DFT results

- wurtzite aluminum nitride (P6₃mc), germanium substituting for aluminum adjacent to gallium substituting for aluminum, charge 0, spin 1/2, about Cs symmetry, nucleus: Al with 4 N at 1.86 to 1.90 Å, 3.16 Å from the atom with the most spin, mean of 2 alike: r2SCAN on HSE06 geometries (remark: this charge is never the stable one; rough, as it's sensitive to the k-mesh; the isotropic part lacks core polarization) isotropic hyperfine parameter a for ²⁷Al 13.8 MHz, ²⁷Al dipolar hyperfine coupling b (A_∥ = a_iso + 2b) 1.37 MHz
- alpha-aluminium oxide (R3̄c), technetium substituting for aluminum, charge +2, spin 1, about C1 symmetry, nucleus: Al with 6 O at 1.84 to 1.96 Å, 3.32 Å from the atom with the most spin: r2SCAN on HSE06 geometries (remark: the isotropic part lacks core polarization) isotropic hyperfine parameter a for ²⁷Al 7.74 MHz, ²⁷Al dipolar hyperfine coupling b (A_∥ = a_iso + 2b) 1.10 MHz